{"formula": "CuB4O7", "sg": "Cmcm", "xc": "HSE06, on the structure from r2SCAN+U+rVV10", "electronic contribution to the relative permittivity at the HSE06 level": 3.24}